{"compound": "amorphous HfO2 between Ti3AlC(001) electrodes", "system": "Al atom (bonded to 1 F at 1.95 Å and 8 Ti at 2.72 to 3.19 Å; bonded to the added F; in the electrode's outer plane) at F on O's site (1.8 Å into the amorphous HfO2 from the electrode's outer plane) in a stack", "method": "PBEsol ΔSCF on r²SCAN geometries", "remark": "atoms' shifts narrowly missed their lab check; one small model of the interface; the stack's own moments are left out; the frozen core made Al's shifts 12% off in test molecules", "core-level Al 2p binding-energy shift (relative to the same atom without the defect) [eV]": 0.11, "initial-state part of the Al 2p shift (relative to the same atom without the defect) [eV]": 0.26, "final-state (screening) part of the Al 2p shift (relative to the same atom without the defect) [eV]": -0.15}
{"compound": "clean (010) face of orthorhombic NiSi (Pnma, shortest axis b)", "system": "C atom (bonded to H and 2 C, and to Ni of the surface; one of 2 alike) of intact adsorbed CoCp(CO)2, adsorbed at a surface density of 0.89 × 10¹⁴ per cm²", "method": "r²SCAN on r²SCAN+rVV10 geometries", "remark": "the thin slab distorts; the surface is metastable, as it has a lower form; partly dissociated, with a bond stretched by over 18%", "Bader charge of C (ground state) [e]": -0.14}
{"compound": "monoclinic ZrO₂", "space_group": "P2₁/c, No. 14", "system": "(V_O–Ta_Zr) defect complex, charge 0, spin 1/2, on the O site with 4 Zr at a mean 2.21 Å, about C1 symmetry, nucleus: Zr with 6 O at 2.08 to 2.22 Å, 3.34 Å from the atom with the most spin", "method": "DD-PBE0 on HSE06 geometries", "remark": "not checked against measurements", "quadrupole coupling eQVzz/h of ⁹¹Zr [MHz]": -41.0}
{"compound": "3C-SiC", "system": "Mg_Si center, total magnetic moment 1 μB for q = -1 and 0 μB for q = -2", "method": "r²SCAN", "remark": "such energies were too low in their lab check", "vertical emission energy if radiative (electron capture at charge -1) [eV]": 0.41, "vertical photoionization energy (hole release from charge -1) [eV]": 1.31}
{"compound": "o-phase Hf₀.₅Zr₀.₅O₂ MIM stack (TiN(111) electrodes, O excess of 5.6 atoms nm⁻²)", "system": "O atom (bonded to 2 Hf at 2.01 to 2.63 Å, 1 Zr at 2.13 Å and 1 La at 2.26 Å; bonded to the added La; 4.0 Å into the orthorhombic Hf0.5Zr0.5O2 from the electrode's outer plane that the polarization points away from) at La on Zr's site (2.9 Å into the orthorhombic Hf0.5Zr0.5O2 from the electrode's outer plane that the polarization points away from) in a stack", "method": "r²SCAN ΔSCF", "remark": "atoms' shifts narrowly missed their lab check; one small model of the interface; the oxide has a head-to-head domain wall", "core-level O 1s binding-energy shift (relative to the same atom without the defect) [eV]": -0.32}
{"compound": "Ru(acac) adsorbed on Al/Ru-terminated RuAl(110)", "system": "acac: acetylacetonate", "method": "optB88-vdW//rev-vdW-DF2", "remark": "the same calculation in rev-vdW-DF2 missed its lab check", "formation energy (against Ru(s), CH4(g), H2O(g) and H2(g)) [eV]": 4.76}
{"compound": "oxygen vacancy near the interface of silicon (001) with HfSiO₄", "system": "in amorphous HfSiO₄, 5.6 Å from interface 1 (HfSiO₄ on the top Si(001) surface), site bonded to 1 Hf and 1 Si", "method": "HSE06", "remark": "one site in one model; one charge is only metastable; this method missed its lab check; includes rebonding", "vertical level above valence band of Si (charge +1 to 0) [eV]": 1.47, "relaxation energy after the vertical transition (charge +1 to 0) [eV]": 1.76, "mass-weighted displacement ΔQ between the charge states (+1/0) [amu^½ Å]": 10.0}
{"compound": "amorphous SiO2 with 4.1 F per nm²", "system": "etch step (*O)SiF3 + H(g) → *O• + SiHF3(g) (H• breaking the last Si-O back bond, from the Si side; once the site has reacted with 2 HF), at a site where one Si atom starts bonded to F at 1.56, F at 1.57, F at 1.57, O at 1.60 Å, 1.45 nm² cell", "method": "transition-state theory on r²SCAN+rVV10", "remark": "this method missed its lab check on barriers; one patch of a glass that a learned potential made; one site of one small amorphous model; other bonds change too; semilocal DFT tends to lower or remove radicals' barriers; the products lie above the transition state; the surface is metastable, as it has a lower form", "log10 of the rate of crossing the barrier in s⁻¹ (from the gas at 1 Torr, per free site, 25 °C)": -28.0, "log10 of the rate of crossing the barrier in s⁻¹ (from the gas at 1 Torr, per free site, 250 °C)": -13.8, "log10 of the rate of crossing the barrier in s⁻¹ (from the gas at 1 Torr, per free site, 600 °C)": -6.3}
{"compound": "SnF₄(001) facet", "system": "reaction Sn* + 4 F* + 4 CH3COOH(g) → Sn vacancy + Sn(CH3COO)4(g) + 4 HF(g) at a top Sn atom (originally bonded to 6 F), 1.65 nm^2 surface supercell", "method": "HSE06-D3(BJ)//r²SCAN+rVV10", "remark": "r2SCAN+rVV10 missed its lab check on which materials etch", "overall reaction energy per atom removed [eV]": 3.56}
{"compound": "amorphous indium gallium zinc oxide with an atomic ratio of In:Ga:Zn = 1:1:2", "system": "O atom (of those within 4 Å) whose 1s level changes most at an O vacancy (charge 0)", "method": "r²SCAN ΔSCF", "remark": "not checked against measurements; a learned potential made the glass; some sites may ionize in a larger cell; some sites aren't minima in HSE06; some sites include a lasting rearrangement of the glass", "core-level O 1s binding-energy shift (relative to its element's mean in the defect-free film, mean over 32 sites) [eV]": -0.06, "core-level O 1s binding-energy shift (relative to its element's mean in the defect-free film, lowest of 32 sites) [eV]": -1.13, "core-level O 1s binding-energy shift (relative to its element's mean in the defect-free film, highest of 32 sites) [eV]": 0.77, "scatter (1σ) of the core-level O 1s binding-energy shift (over 32 sites) [eV]": 0.46, "core-level O 1s binding-energy shift (relative to its element's mean in the defect-free film, mean over the 4 sites where it's bonded to 2 Ga and 1 Zn) [eV]": 0.21, "core-level O 1s binding-energy shift (relative to its element's mean in the defect-free film, mean over the 3 sites where it's bonded to 1 Ga and 3 Zn) [eV]": 0.35}
{"compound": "bare, unpassivated (100) TiN", "system": "surface Ti atom (bonded to 5 N, and to C of the adsorbate; 0.1 Å below the adsorbate-free surface's top heavy atom; one of 4 alike) beside intact adsorbed CoCp(CO)2, adsorbed at a surface density of 0.86 × 10¹⁴ per cm²", "method": "r²SCAN+rVV10", "remark": "partly dissociated, with a bond stretched by over 18%", "shortest bond length Ti-N [Å]": 2.05, "longest bond length Ti-N [Å]": 2.13, "bond length Ti-C (to the adsorbate) [Å]": 2.63}
{"compound": "GB diffusion of Nb in the Σ5 (210)[001] symmetric tilt GB of fcc Ir", "method": "r²SCAN", "remark": "this method missed its lab check", "energy of the substitutional Nb above the most stable state of Nb there [eV]": 0.00, "energy of the pair of substitutional Nb and a vacancy on Ir sites above the most stable state of Nb there [eV]": 1.06, "energy of the Nb interstitial or interstitialcy above the most stable state of Nb there [eV]": 1.67}
{"compound": "diamond cubic Si", "space_group": "Fd-3m", "system": "C on Si's site next to C on Si's site, net spin 0 μB at charge 0 and 1 μB at charge -1", "method": "r²SCAN", "remark": "the spin is unsure; may be a broken-symmetry spin state; the pair isn't bound at some charges; such barriers missed their lab check, and real ones can be far lower", "classical capture barrier from the configuration-coordinate curves (electron capture at charge 0) [eV]": 1.28, "Marcus capture barrier (electron capture at charge 0) [eV]": 0.71, "Marcus capture barrier (hole capture at charge -1) [eV]": 0.36}
{"compound": "hydroxylated m-HfO₂(1̄11) with 2.3 terminal and 2.3 bridging OH groups per nm²", "system": "those unreacted O-H bonds that were held in place (4 per cell) around the step O-H* + HfCp2Cl2 → O-Hf(C5H5)2Cl* + HCl, supercell cross-section 1.3 nm²", "method": "finite-field PBEsol", "remark": "not checked against measurements; other bonds also changed, which the equation doesn't show; each bond is taken as a local mode", "summed infrared intensity of their stretches (before the step, field normal to the surface) [km/mol]": 89}
{"compound": "amorphous In-Zn oxide (In:Zn = 1:2)", "system": "O atom (bonded to 3 In and 1 Zn at 2.05 to 2.24 Å), defect-free, quenched sample 5", "method": "HSE06 on r²SCAN geometries", "remark": "such values missed their lab check; a learned potential made the glass", "quadrupole coupling C_Q of ¹⁷O [MHz]": 1.25}
{"compound": "Ge", "space_group": "Fd3̄m, No. 227", "system": "ordered alloy formed by replacing 1 out of every 16 Ge atoms with Zn, F4̄3m Ge₁₅Zn cell, zero net charge, (111)[112̄] shear deformation with all other strains free to relax", "method": "PBEsol", "true shear stress (at 21% shear strain) [GPa]": 4.18, "true shear stress (at 24.5% shear strain) [GPa]": 4.32, "true shear stress (at 28% shear strain) [GPa]": 4.26, "true shear stress (at 31.5% shear strain) [GPa]": 4.22, "true shear stress (at 35% shear strain) [GPa]": 4.04}
{"compound": "hydroxylated rutile SnO2(110), with 4.7 terminal OH and 4.7 bridging OH per nm²", "system": "ordered monolayer of the silanetriol C18H40O3Si (O-H* + R-Si(OH)3 → O-Si(OH)2R* + H2O, R = octadecyl), 4.66 molecules per nm², 2 per cell", "method": "r²SCAN+rVV10 on rev-vdW-DF2 geometries", "remark": "not checked against measurements; sensitive to the slab's thickness; the silanes aren't cross-linked", "reaction energy per molecule (from the uncoated surface and the gas, negative if favourable) [eV]": -1.74}
{"compound": "hydroxylated α-Al2O3(0001), with 15.3 bridging OH per nm²", "system": "band of the bend of CH bonded to two C (mixed with the bend of CH bonded to two C and Hf; the 7th highest in wavenumber of 7 such; one mode per cell) at the reacting site after the step O-H* + Hf(MeCp)2Me(OMe) → O-Hf(MeCp)2(OMe)* + CH4, 1.4 nm² cell", "method": "PBEsol", "remark": "such values missed their lab check in r2SCAN+rVV10; the product may have lower forms", "harmonic wavenumber [cm-1]": 737}
{"compound": "CH₂OH adsorbed on Ru(101̄5) precovered with 2,4-dimethylpentadienyl at 1.2 per nm²", "system": "1.69 nm² cell, dmpd: 2,4-dimethylpentadienyl", "method": "rev-vdW-DF2", "remark": "this method missed its lab check on clean surfaces; the clean surface's cell may differ in width", "change in adsorption energy from the clean surface (positive if weaker) [eV]": 0.16}
{"compound": "C", "space_group": "Fd-3m", "system": "Cr on C's site, net spin 2 μB at charge 0 and 1 μB at charge -1", "method": "HISS", "remark": "such values missed their lab check", "emission width at 0 K (electron capture at charge 0) [eV]": 0.12, "emission width at 0 K (hole capture at charge -1) [eV]": 0.12}
{"compound": "V2AlC", "space_group": "P63/mmc", "system": "Cl migration by the interstitial mechanism, in the fastest direction, within the (001) plane, under 1 bar of Cl2, as if the solution stayed dilute and no compound formed", "method": "r²SCAN+rVV10 + harmonic transition-state theory on rescaled r²SCAN geometries and vibrations", "remark": "not checked against measurements; one saddle of the network is mostly a move of host atoms, with an assumed prefactor", "log10 of the permeability in atoms/(m s) (100 °C)": -50.3, "log10 of the permeability in atoms/(m s) (400 °C)": -20.2, "log10 of the permeability in atoms/(m s) (800 °C)": -6.1}
{"compound": "H/Si₀.₅Ge₀.₅(100)-(2×1) at a coverage of one H on each dimer atom", "system": "etch step Cl2(g) → Cl (on a further Ge) + Cl (on a further Si), with the surface's Ge-Si parted (the first reaction of Cl2 near the Si-Ge dimer bond of (*GeH)(*Si)2SiH), at a site with one Si that starts bonded to H at 1.49, Si at 2.35, Si at 2.36 and Ge at 2.46 Å, 1.22 nm² cell", "method": "transition-state theory on RPBE//r²SCAN+rVV10", "remark": "r2SCAN+rVV10 missed its lab check on barriers; a lower path may exist; another bond may react more easily; one random arrangement of the alloy", "log10 of the rate of crossing the barrier in s⁻¹ (from the gas at 1 Torr, per free site, 25 °C)": -5.9, "log10 of the rate of crossing the barrier in s⁻¹ (from the gas at 1 Torr, per free site, 250 °C)": -2.4, "log10 of the rate of crossing the barrier in s⁻¹ (from the gas at 1 Torr, per free site, 600 °C)": -0.4}
{"compound": "atomic chlorine adsorbed on suspended monolayer 2H-MoS₂ subjected to 4% equibiaxial tension", "method": "rev-vdW-DF2", "remark": "not checked against measurements", "binding energy of the free neutral atom to the sheet (positive if bound) [eV]": 1.02}
{"compound": "reaction N2H4* → 2 NH2* on Rh(111) precovered with 2.5 Me-amd per nm²", "system": "1.57 nm² cell, Me-amd: N,N'-dimethylacetamidinate", "method": "rev-vdW-DF2", "remark": "this method missed its lab check on clean surfaces' barriers", "activation barrier from the adsorbed reactant [eV]": 0.55, "reverse activation barrier from the separately adsorbed products [eV]": 1.85}
{"compound": "bare, distorted (100) surface of cubic TaN", "system": "Al atom (bonded to O and 2 C, and to N of the surface) of intact adsorbed AlMe2(OiPr), adsorbed at a surface density of 0.65 × 10¹⁴ per cm²", "method": "r²SCAN ΔSCF on r²SCAN+rVV10 geometries", "remark": "its lab check passed, but had no case like this; the thin slab distorts; the surface is metastable, as it has a lower form; the slab is probably too thin, so it may be 0.4 eV off; its calibration, in a metal, may not carry over", "core-level Al 2p3/2 binding energy (from the Fermi level, calibrated to one measured line) [eV]": 74.10}
{"compound": "excess In atom in non-crystalline Ru₃₇Ta₃₇N₂₆", "system": "largest-void insertion with ionic relaxation, mean of the per-site values", "method": "RPBE on r²SCAN geometries", "remark": "not checked against measurements; a learned potential made the glass", "solution energy (against bulk In) [eV]": 1.90}
{"compound": "cubic CaO", "space_group": "Fm3̄m, No. 225", "system": "stretched along [111], otherwise unconstrained", "method": "r²SCAN", "transverse strain (along [1-10], at 1% tensile strain) [%]": -0.2, "transverse strain (along [1-10], at 2.5% tensile strain) [%]": -0.5, "transverse strain (along [1-10], at 5% tensile strain) [%]": -0.9, "transverse strain (along [1-10], at 7.5% tensile strain) [%]": -1.3, "transverse strain (along [1-10], at 10% tensile strain) [%]": -1.5, "transverse strain (along [1-10], at 12.5% tensile strain) [%]": -1.7}
{"compound": "amorphous InGaZnO4", "system": "O atom (neighbours Ga at 1.88 Å (which has 3 O), Zn at 1.97 Å (4 O), Zn at 2.03 Å (5 O), In at 2.20 Å (5 O); 3.29 Å from the defect) at an O vacancy holding one H (charge 0; as H on metal; the missing O was bonded to 1 In, 1 Ga and 2 Zn; nearest metals Zn at 2.0 Å, Zn at 2.0 Å, Ga at 2.5 Å, In at 2.6 Å and Ga at 3.3 Å)", "method": "HSE06 on r²SCAN geometries", "remark": "not checked against measurements; a learned potential made the glass; this form is never the stable one in HSE06", "isotropic ¹⁷O hyperfine coupling [MHz]": -56.8, "principal ¹⁷O hyperfine value (smallest in size) [MHz]": -46.8, "principal ¹⁷O hyperfine value (middle in size) [MHz]": -46.9, "principal ¹⁷O hyperfine value (largest in size) [MHz]": -76.7}
{"compound": "gas-phase ion-pair formation e⁻ + CoCp(CO)(OH2) → CoCp(OH2)⁻ (rearranged) + CO⁺ + e⁻", "method": "ωB97M-V//ωB97X-D3(BJ)", "remark": "not checked against measurements; a ground state's spin is unsure", "thermochemical threshold energy at 0 K [eV]": 14.10}
{"compound": "Mo-N bond breaking at the oxidized surface of molybdenum nitride (modeled by the cluster MoO₂(OH)-NHMoO₂OH) by an aqueous F⁻ etchant", "system": "3 extra explicit H2O, [etchant] = 1 M, incoming ligand coordinates to the metal first", "method": "LC-ωPBE-D3(BJ)/SMD//B3LYP-D4", "remark": "this method missed its lab check; includes the metal's uptake of water; the metal may hold too few waters; forms with a further bridge, which can be much lower, were left out", "Gibbs energy of the reactant complex relative to the separated reactants (25 °C) [kJ/mol]": -17.0, "Gibbs energy of the first transition state relative to the separated reactants (Mo-F forms and H transfer, 25 °C) [kJ/mol]": -14.9, "Gibbs energy of the intermediate relative to the separated reactants (with the bond whole and a new group other than water on the metal, 25 °C) [kJ/mol]": -48.3, "Gibbs energy of the second transition state relative to the separated reactants (Mo-N breaks, 25 °C) [kJ/mol]": -24.3, "Gibbs energy of the product complex relative to the separated reactants (25 °C) [kJ/mol]": -85.1}
{"compound": "the reaction W(CH3)(CH)* → W(CH)* + CH3* on W(110)", "method": "RPBE//rev-vdW-DF2", "activation barrier from the adsorbed reactant [eV]": 0.68}
{"compound": "(Sc + Mo)-doped rutile TiO₂ (16-f.u. cell, Ti sites substituted with 2 Sc and 1 Mo)", "system": "energetically most favorable arrangement found, stress-free monoclinic cell (Cm), referred to ideal rutile axes with a ≤ b", "method": "PBEsol", "remark": "not checked against measurements; the rutile cell can't hold a distortion that may lower it; functionals give different space groups; undoped rutile TiO2 comes out much too soft; includes local shifts around the defects", "mean polar displacement of Ti along a [Å]": 0.022, "mean polar displacement of Ti along b [Å]": 0.037, "mean polar displacement of Ti along c [Å]": 0.000}